Computed values

Formula; Case; Method; Remark; Difference in gas-referenced transition-state energy between the covered and clean surfaces (covered − clean) [eV]
MoO2I2* → MoO2I* + I* on Mo(110) precovered with 8.9 C/nm²; 1.12 nm² cell; optB88-vdW//rev-vdW-DF2; "the same calculation in rev-vdW-DF2 missed its lab check on clean surfaces' barriers; the layer has a lower arrangement that the search missed; the surface itself rearranges; the layer rearranges into a higher form than its reference, and a lower one may exist; may include a further rebuilding of the surface; the clean surface's value is doubtful; the top lies below the separated reactants or products"; -0.74
the reaction HCOOH* → CHOH* + O* on Rh(111) precovered with 6.0 CO per nm²; 1.01 nm² cell; r²SCAN+rVV10//rev-vdW-DF2; "the same calculation in rev-vdW-DF2 missed its lab check on clean surfaces' barriers; the slab's lower magnetic state isn't used; the clean surface's value is doubtful"; 0.02